DFT results

| Compound | Space group | Method | Remark | Result |
|---|---|---|---|---|
| CrW3N6 | C2/m, monoclinic | r2SCAN | - | maximum local magnetic moment 2.39 μ_B; μ_0M_s 0.00 T; FM stabilisation energy against the most favourable competing order -47 meV per magnetic atom |
| NaCaTiOsO6 | P21 | r²SCAN+U | - | magnetic moment 0.00 Bohr magnetons per atom |
| Tm2TeS2 | Immm, orthorhombic | PBEsol | - | density 6.32 g cm⁻³ |
| Li2MgTiO4 | P4122, tetragonal | DD-r²SCANH | - | calculated E_gap 6.11 eV |
| Li2ZnO2 | P-42m, tetragonal | r²SCANh | - | calculated direct gap Eg^dir 4.05 eV; density 3.64 g cm⁻³ |
| BaBeAsH | P3m1, trigonal | r2SCAN | - | formation energy per atom -0.83 eV/atom |
| NaLi2AlF6 | P42/n, tetragonal | r²SCAN+rVV10 | - | formation energy per atom -3.50 eV/atom |
| NbNi2Si2 | I4/mmm | r²SCAN+rVV10 | - | magnetic moment 0.00 Bohr magnetons per atom |
| NbVCP | P-3m1, trigonal | r2SCAN | - | formation energy per atom -0.80 eV/atom |
| LiAlCr4O8 | F-43m, cubic | r²SCAN+U | - | magnetic moment 0.00 Bohr magnetons per atom |
| Ba3Co3O8 | C2/c, monoclinic | r²SCAN+U | - | formation energy per atom -1.99 eV/atom |
| K2Mn3F12 | C2/m, monoclinic | r²SCAN+U | the magnetic order is undecided | maximum local magnetic moment 3.22 μ_B; μ_0M_s 0.45 T; FM stabilisation energy against the most favourable competing order 0.0 meV per magnetic atom |